Calculated properties

When the reaction CH3OH* + Cl* → CH3O* + HCl* on the Co(0001) surface is calculated with rev-vdW-DF2 (remark: this method missed its lab check), the activation energy relative to the separately adsorbed reactants is 1.23 eV.
We ran r2SCAN+rVV10//rev-vdW-DF2 on Ti(CH3C(CH2)CH3)(N(CH3)2)2Cl adsorbed on Al-terminated Al3Ti(110) (remark: the same calculation in rev-vdW-DF2 missed its lab check) and found that its reaction energy of formation from solid titanium and the gases CH4, NH3, HCl and H2 is 3.16 eV.
When an O atom (neighbours Ga at 1.86 Å (which has 3 O), Zn at 2.02 Å (4 O), Zn at 2.07 Å (4 O), Zn at 2.10 Å (4 O); 2.69 Å from the defect) at an O vacancy (charge +1; the missing O was bonded to 2 Ga and 1 Zn; nearest metals Ga at 1.8 Å, Ga at 2.0 Å, Zn at 2.6 Å, Zn at 3.0 Å and Zn at 3.4 Å) in amorphous Ga-Zn mixed oxide with a molar Ga-to-Zn ratio of 1:5 is calculated with HSE06 on r2SCAN geometries (remark: not checked against measurements; a learned potential made the glass; this form is never the stable one in HSE06), the ¹⁷O isotropic hyperfine coupling constant is -32.0 MHz, the ¹⁷O HFC tensor principal value of least magnitude is -22.6 MHz, the intermediate-magnitude principal value of the ¹⁷O hyperfine tensor is -22.8 MHz and the largest-magnitude principal component of the oxygen-17 hyperfine interaction is -50.6 MHz.
We ran RPA@PBEsol//r2SCAN+rVV10 on HfCl4 adsorbed on Si0.5Ge0.5(100), with OH on each dimer's Si and H on its Ge, on alternate sides of the row (coverage 0.82 per nm², intact) (remark: not checked against measurements; one random arrangement of the alloy) and found that its adsorption energy, defined as E(adsorbate/surface) − E(surface) − E(free adsorbate) is -1.12 eV.
We ran RPBE on rescaled rev-vdW-DF2 geometries on Br in place of one Cu atom 4.1 Å below the Cu(111) surface (remark: the same calculation in rev-vdW-DF2 missed its lab check on pure metals) and found that its substitutional formation energy E_f (μ_Br from gaseous HBr minus 1/2 H2, μ_Cu from bulk solid Cu) is 2.68 eV.
We ran PBEsol ΔSCF on r2SCAN+rVV10 geometries on a Cl atom (bonded to Mo, and to Ir of the surface; Cl-Mo 2.42 Å, Cl-surface Ir 2.44 Å) of intact adsorbed MoO2Cl2 on clean Ir(111) (coverage 0.98 per nm²) (remark: its lab check passed, but had no case like this; partly dissociated, with a bond stretched by over 18%; at best metastable, as a reacted form is lower) and found that its binding energy of the Cl 2p3/2 photoemission line (zero at the Fermi level, calibrated using one measured line) is 198.57 eV.
When a pair made of a boron substitutional on silicon and a nitrogen vacancy in Si2N2O (Cmc2_1, #36) (charge 0, C1 symmetry, local vibrational mode: the 2nd highest of 2, mostly of atoms other than the defect's B, in a phonon gap) is calculated with DFT-r2SCAN (remark: its lab check passed, but had no case like this; may lie within the host's longitudinal optical band), the vibrational frequency in the harmonic approximation is 791 cm-1 and the ω_harm (defect B: ¹¹B → ¹⁰B) is 795 cm-1.
We ran r2SCAN+rVV10 on the TiN(100)-supported Mn_2 cluster (bare support) (lowest flat-lying form) and found that its shortest Mn-Mn distance in the cluster is 2.68 angstrom, its shortest bond length to surface N is 2.01 angstrom, its cluster net charge from Bader analysis is 0.27 e, its net Hirshfeld spin moment of the cluster is 9.4 μ_B and its cluster adhesion energy referenced to the unrelaxed gas-phase cluster in its supported shape (positive means bound) is 3.50 eV.